[r2SCAN+rVV10 shifted to the HSE06 gap] C2H5N5 (No. 14): direct optical absorption onset E_onset at 1 μm⁻¹ = 5.46 eV, calculated E_onset − E_g = 0.24 eV, direct optical absorption onset E_onset at 10 μm⁻¹ = 5.69 eV, direct optical absorption coefficient α at λ = 589 nm = 0.00 per μm, ideal solar cell efficiency for a 0.5 μm thick absorber with direct absorption only = 0.0 %
[r2SCAN shifted to the HSE06 gap] KIn2F8 (C2/m): direct optical absorption onset E_onset at 1 μm⁻¹ = 3.35 eV, calculated E_onset − E_g = 0.10 eV, direct optical absorption onset E_onset at 10 μm⁻¹ = 3.65 eV, direct optical absorption coefficient α at λ = 589 nm = 0.00 per μm, ideal solar cell efficiency for a 0.5 μm thick absorber with direct absorption only = 2.0 %
[r2SCAN+rVV10 shifted to the HSE06 gap] Rb2Na3InBr6 (No. 12): direct optical absorption onset E_onset at 1 μm⁻¹ = 3.91 eV, calculated E_onset − E_g = 0.24 eV, direct optical absorption onset E_onset at 10 μm⁻¹ = 4.07 eV, direct optical absorption coefficient α at λ = 589 nm = 0.00 per μm, ideal solar cell efficiency for a 0.5 μm thick absorber with direct absorption only = 0.1 %
[r2SCAN+rVV10 shifted to the HSE06 gap] C7H3Br2NO (No. 2): direct optical absorption onset E_onset at 1 μm⁻¹ = 4.34 eV, calculated E_onset − E_g = 0.05 eV, direct optical absorption onset E_onset at 10 μm⁻¹ = 4.38 eV, direct optical absorption coefficient α at λ = 589 nm = 0.00 per μm, ideal solar cell efficiency for a 0.5 μm thick absorber with direct absorption only = 0.0 %
[r2SCAN+rVV10 shifted to the HSE06 gap] C16H20Mo6N6O22Zn (No. 2): direct optical absorption onset E_onset at 1 μm⁻¹ = 3.80 eV, calculated E_onset − E_g = 0.20 eV, direct optical absorption onset E_onset at 10 μm⁻¹ = 4.12 eV, direct optical absorption coefficient α at λ = 589 nm = 0.00 per μm, ideal solar cell efficiency for a 0.5 μm thick absorber with direct absorption only = 0.3 %
[r2SCAN shifted to the HSE06 gap] SrMgF4 (No. 88): direct optical absorption onset E_onset at 1 μm⁻¹ = 9.09 eV, calculated E_onset − E_g = 0.03 eV, direct optical absorption onset E_onset at 10 μm⁻¹ = 9.65 eV, direct optical absorption coefficient α at λ = 589 nm = 0.00 per μm, ideal solar cell efficiency for a 0.5 μm thick absorber with direct absorption only = 0.0 %
[r2SCAN shifted to the HSE06 gap] orthorhombic Ba2SiO4: direct optical absorption onset E_onset at 1 μm⁻¹ = 6.69 eV, calculated E_onset − E_g = 0.27 eV, direct optical absorption onset E_onset at 10 μm⁻¹ = 7.01 eV, direct optical absorption coefficient α at λ = 589 nm = 0.00 per μm, ideal solar cell efficiency for a 0.5 μm thick absorber with direct absorption only = 0.0 %
[r2SCAN+rVV10 shifted to the HSE06 gap] C16H14F2N2O2 (No. 2): direct optical absorption onset E_onset at 1 μm⁻¹ = 4.72 eV, calculated E_onset − E_g = 0.21 eV, direct optical absorption onset E_onset at 10 μm⁻¹ = 4.80 eV, direct optical absorption coefficient α at λ = 589 nm = 0.00 per μm, ideal solar cell efficiency for a 0.5 μm thick absorber with direct absorption only = 0.0 %